compound	symmetry	case	functional	remark	result
tantalum disilicide	P6222	Co substitutional on Si, rich limits set by the pure elements or spontaneous vacancies, ignoring other compounds	r2SCAN meta-GGA	not checked against measurements	solution energy (Ta-rich, Co from bulk Co) 0.31 eV; solution energy (Si-rich, Co from bulk Co) 1.00 eV
ZrN	Fm-3m	Cu on Zr's site, rich limits set by the pure elements or spontaneous vacancies, ignoring other compounds	PBEsol on r²SCAN geometries	not checked against measurements	solution energy (Zr-rich, Cu from bulk Cu) 3.99 eV; solution energy (N-rich, Cu from bulk Cu) 1.02 eV
pentatitanium trisilicide	P63/mcm	Mo substitutional on Ti, the lowest of the inequivalent sites	optB86b-vdW on r²SCAN geometries	not checked against measurements	solution energy (against bulk Mo and bulk Ti) 0.21 eV
an extra Pb atom in porous organosilicate glass (SiCOH) with two methyl groups to three Si	-	charge +2, Fermi level at mid-gap, mean over cells' lowest sites	DD-PBE0 on r²SCAN geometries	not checked against measurements; the glass is a bond-switching model	solution energy (against a free Pb atom) -0.48 eV
additional ruthenium atom in the amorphous TiO2 matrix	-	charge 0, mean over cells' lowest sites	DD-PBE0 on r²SCAN geometries	not checked against measurements; a learned potential made the glass	solution energy (against a free Ru atom) -3.46 eV
CoSi2	Fm-3m	Cu on Si's site, rich limits set by the pure elements or spontaneous vacancies, ignoring other compounds	PBEsol on r²SCAN geometries	not checked against measurements	solution energy (Co-rich, Cu from bulk Cu) 0.90 eV; solution energy (Si-rich, Cu from bulk Cu) 1.77 eV
ditantalum nitride	P-31m	F interstitial, most stable site, F next to 4 Ta and 3 N, F taken from HF with release of H2	RPBE on rescaled r²SCAN geometries	not checked against measurements	solution energy (without zero-point energy) 3.01 eV; solution energy (with zero-point energy from r2SCAN) 2.99 eV
single In impurity atom in H-free SiOC glass with 9% C	-	charge +3, Fermi level at mid-gap, mean over cells' lowest sites	PBEsol on r²SCAN geometries	not checked against measurements; the glass is a bond-switching model	solution energy (against bulk In) 5.92 eV; solution energy (against a free In atom) 3.19 eV
titanium disilicide	Fddd	Ta substitutional on Si	PBEsol on r²SCAN geometries	not checked against measurements	solution energy (against bulk Ta and bulk Si) 1.78 eV
one extra Ru atom in amorphous SiC:H containing 42% H	-	charge 0, mean over cells' lowest sites	DD-PBE0 on r²SCAN geometries	not checked against measurements; the glass is a bond-switching model	solution energy (against a free Ru atom) -4.55 eV
vitreous Al2O3	-	one H2O molecule, at one cell's lowest site, centred 1.75 Å from the nearest atom of the undisturbed glass, closest contact H to O 1.36 Å	r²SCAN+rVV10	not checked against measurements; a learned potential made the glass; bonds of the glass change; for the intact gas, which may also react with the glass	solution energy (from the free gas, negative if bound) -0.08 eV; zero-point correction to the solution energy 0.10 eV
TaN	P-62m	Cl trapped at a vacancy of Ta, the lowest of the inequivalent Ta sites, Cl next to 1 Ta and 6 N, including the vacancy's formation, Cl taken from HCl with release of H2, removed Ta referred to the pure element	r2SCAN meta-GGA	not checked against measurements	solution energy (without zero-point energy) 7.12 eV; solution energy (with zero-point energy) 7.13 eV
titanium diboride	P6/mmm	Co interstitial	PBEsol on r²SCAN geometries	not checked against measurements; may not be converged with the cell's size	solution energy (against bulk Co) 6.91 eV
vitreous HfSiO4	-	one He atom, at one cell's lowest site, centred 3.36 Å from the nearest atom of the undisturbed glass, closest contact He to O 3.36 Å	rev-vdW-DF2 on r²SCAN+rVV10 geometries	not checked against measurements; a learned potential made the glass	solution energy (from the free gas, negative if bound) -0.06 eV
amorphous SiO2	-	one NH3 molecule, at one cell's lowest site, centred 2.29 Å from the nearest atom of the undisturbed glass, closest contact H to O 1.88 Å	r²SCAN+rVV10	not checked against measurements; a learned potential made the glass	solution energy (from the free gas, negative if bound) -0.56 eV; zero-point correction to the solution energy 0.18 eV
Mo interstitial in hydrogenated amorphous silicon nitride (a-SiN:H, 20 at.% H)	-	charge +1, Fermi level at mid-gap, mean over cells' lowest sites	PBEsol on r²SCAN geometries	not checked against measurements; the glass is a bond-switching model	solution energy (against bulk Mo) 3.37 eV; solution energy (against a free Mo atom) -3.75 eV
a-SiBCN containing 8 at.% H (Si28B24N54C8H10 cell)	-	one Ne atom, at one cell's lowest site, centred 2.4 Å from the nearest atom of the undisturbed glass, closest contact Ne to H 2.42 Å	PBE0-D3(BJ) on r²SCAN+rVV10 geometries	not checked against measurements; the glass is a bond-switching model	solution energy (from the free gas, negative if bound) -0.08 eV
additional molybdenum atom in the amorphous Ru70Ta30 matrix	-	relaxed from the largest voids, mean over sites	r2SCAN meta-GGA	not checked against measurements; a learned potential made the glass	solution energy (against bulk Mo) 0.29 eV
gold	Fm-3m	H interstitial, most stable site, H taken from H2 gas	r²SCAN+rVV10 on rescaled r²SCAN geometries	-	solution energy (without zero-point energy) 0.90 eV; solution energy (with zero-point energy from r2SCAN) 0.89 eV
hydrogenated amorphous silicon nitride (SiN:H) with 20% H (modelled as Si44N62H26)	-	one Xe atom, at one cell's lowest site, centred 2.13 Å from the nearest atom of the undisturbed glass, closest contact Xe to H 2.40 Å	PBE0-D3(BJ) on r²SCAN+rVV10 geometries	not checked against measurements; the glass is a bond-switching model	solution energy (from the free gas, negative if bound) 1.03 eV
additional molybdenum atom in the amorphous Zr2Al2O7 matrix	-	charge +6, Fermi level at mid-gap, mean over cells' lowest sites	PBEsol on r²SCAN geometries	not checked against measurements; a learned potential made the glass	solution energy (against bulk Mo) 3.55 eV; solution energy (against a free Mo atom) -3.56 eV
amorphous Si40C44H60 (SiC:H, [H] = 42 at.%)	-	one CH4 molecule, at one cell's lowest site, centred 1.65 Å from the nearest atom of the undisturbed glass, closest contact H to H 1.92 Å	PBE0-D3(BJ) on r²SCAN+rVV10 geometries	not checked against measurements; the glass is a bond-switching model	solution energy (from the free gas, negative if bound) 0.28 eV
added Au atom in a-Si:H (H content 10 at.%)	-	charge 0, mean over cells' lowest sites	r²SCAN+rVV10 on r²SCAN geometries	not checked against measurements; a learned potential made the glass; charge or spin leaves the guest in some cells; the glass settled further in some cells	solution energy (against bulk Au) -0.16 eV; solution energy (against a free Au atom) -3.98 eV
Sn interstitial in hydrogenated amorphous silicon nitride (a-SiN:H, 20 at.% H)	-	charge +2, Fermi level at mid-gap, mean over cells' lowest sites	DD-PBE0 on r²SCAN geometries	not checked against measurements; the glass is a bond-switching model; the guest binds to a flaw of the glass in some cells	solution energy (against a free Sn atom) -0.49 eV
additional magnesium atom in the amorphous LaAlO3 matrix	-	charge 0, mean over cells' lowest sites	PBEsol on r²SCAN geometries	not checked against measurements; a learned potential made the glass; charge or spin leaves the guest in some cells	solution energy (against bulk Mg) 0.63 eV; solution energy (against a free Mg atom) -1.08 eV
titanium mononitride	Fm-3m	Pd substitutional on N	RPBE on r²SCAN geometries	not checked against measurements	solution energy (against bulk Pd and N2) 5.99 eV
interstitial Ru in amorphous BN with sp²-hybridized bonding	-	charge +1, Fermi level at mid-gap, mean over cells' lowest sites	r2SCAN meta-GGA	not checked against measurements; the glass is a bond-switching model; the glass settled further in some cells	solution energy (against bulk Ru) 2.72 eV; solution energy (against a free Ru atom) -3.55 eV
additional copper atom in the amorphous Ru50Ti50 matrix	-	relaxed from the largest voids, mean over sites	r2SCAN meta-GGA	not checked against measurements; a learned potential made the glass; the glass settled further at some sites	solution energy (against bulk Cu) 0.35 eV
additional palladium atom in the amorphous Ta2N matrix	-	relaxed from the largest voids, mean over sites	r2SCAN meta-GGA	not checked against measurements; a learned potential made the glass; the glass settled further at some sites	solution energy (against bulk Pd) -0.43 eV
Ta2C	P-3m1	Mo on Ta's site	PBEsol on r²SCAN geometries	not checked against measurements	solution energy (against bulk Mo and bulk Ta) 0.74 eV
zirconium diboride	P6/mmm	Al interstitial	r2SCAN meta-GGA	not checked against measurements; may not be converged with the cell's size; it pushes an atom of B off its site	solution energy (against bulk Al) 8.09 eV
titanium trialuminide	I4/mmm	Ta substitutional on Ti, rich limits set by the pure elements or spontaneous vacancies, ignoring other compounds	optB86b-vdW on r²SCAN geometries	not checked against measurements	solution energy (Ti-rich, Ta from bulk Ta) 0.26 eV; solution energy (Al-rich, Ta from bulk Ta) -1.35 eV